Relaxed structures from a DFT study of the aqueous cleavage of the Al-N bond of Al(OH)2(H2O)-NHAl(OH)2(H2O) (a cluster model of AlN) by H2PO4⁻; 3 further explicit waters

They can include metastable forms and fragments. Learned potentials proposed many of the starting structures.

An intermediate (2 Al, 17 H, 1 N, 13 O and 1 P atoms, charge -1, singlet), relaxed in B3LYP-D4 in a continuum of water:
34
pbc="F F F"
O -1.905 -1.763 0.047
Al -2.113 -0.664 1.454
O -1.073 -1.003 2.827
O -3.74 -0.832 2.109
N -1.794 1.065 0.739
Al -0.172 1.25 -0.388
O -0.739 2.788 -1.151
O 0.821 2.241 1.029
O -1.073 0.06 -1.725
O 0.561 -0.248 0.434
P 1.521 -1.42 0.141
O 0.571 -2.711 0.017
O 2.48 -1.632 1.291
O 2.216 -1.207 -1.209
O 2.673 0.863 2.387
O 1.466 1.273 -1.55
O 0.613 -1.282 -3.361
H -2.613 -2.401 -0.12
H -0.133 -0.885 2.635
H -4.48 -0.709 1.5
H -2.604 1.382 0.198
H -1.725 1.741 1.505
H -0.089 3.288 -1.661
H 1.133 3.136 0.829
H -0.484 -0.379 -2.398
H -1.475 -0.699 -1.22
H -0.399 -2.446 0.002
H 1.554 1.757 1.511
H 2.667 -0.062 2.021
H 3.584 1.175 2.278
H 1.898 0.364 -1.547
H 1.331 1.522 -2.477
H 0.267 -2.17 -3.537
H 1.253 -1.391 -2.607

An intermediate (2 Al, 17 H, 1 N, 13 O and 1 P atoms, charge -1, singlet), relaxed in B3LYP-D4 in a continuum of water:
34
pbc="F F F"
O 2.213 0.115 0.834
Al -1.012 -0.651 -2.25
O -2.265 0.503 -1.751
O -1.206 -2.243 -1.486
N 0.615 0.041 -1.572
Al 0.71 1.196 0.078
O 0.759 2.318 1.719
O 1.855 2.431 -0.605
O -0.88 2.245 -0.482
O -0.481 0.103 0.984
P -0.507 -1.198 1.819
O -1.586 -2.156 1.118
O -1.013 -0.959 3.224
O 0.87 -1.869 1.754
O -0.229 1.454 4.015
O 1.258 -3.243 -0.614
O -0.999 -0.908 -3.987
H 1.849 -0.758 1.204
H -1.537 1.67 -1.002
H -1.806 -2.875 -1.906
H 1.23 -0.762 -1.4
H 1.076 0.545 -2.336
H 0.395 1.987 2.595
H -1.017 -0.129 -4.559
H -0.645 2.991 -1.055
H -0.573 0.544 3.775
H -1.46 -2.226 0.121
H 2.23 2.237 -1.472
H -2.974 0.722 -2.371
H -1.012 1.973 4.249
H 0.413 -2.979 -1.04
H 1.592 2.777 1.9
H 2.945 -0.096 0.235
H 1.193 -2.802 0.265

The products' complex (2 Al, 17 H, 1 N, 13 O and 1 P atoms, charge -1, singlet), relaxed in B3LYP-D4 in a continuum of water:
34
pbc="F F F"
O -0.084 -1.48 -1.421
Al -0.96 -1.217 0.324
O -1.053 -3.277 0.306
O 0.728 -1.244 1.046
N -2.739 -1.3 -0.7
Al 1.599 1.718 -1.937
O 1.958 -0.021 -1.915
O 2.376 2.615 -3.224
O -0.151 1.715 -2.206
O 0.464 2.181 1.562
P 1.936 2.121 1.151
O 2.44 0.615 1.327
O 2.862 3.018 1.922
O 2.048 2.433 -0.385
O -0.641 0.638 3.588
O -1.035 0.686 0.051
O -1.785 -1.22 1.949
H -0.6 -1.458 -2.24
H -1.173 -3.658 1.192
H 0.738 -1.643 1.926
H 0.756 -0.917 -1.602
H -3.067 -2.255 -0.868
H 2.725 -0.309 -1.402
H -2.716 -0.838 -1.614
H -3.481 -0.83 -0.175
H -0.572 2.557 -2.425
H 1.718 -0.111 1.176
H 3.292 2.892 -3.093
H -0.184 1.216 2.935
H -1.078 -0.049 3.02
H -0.802 1.047 -0.857
H -0.488 1.254 0.685
H -0.285 -3.728 -0.079
H -2.747 -1.149 1.981
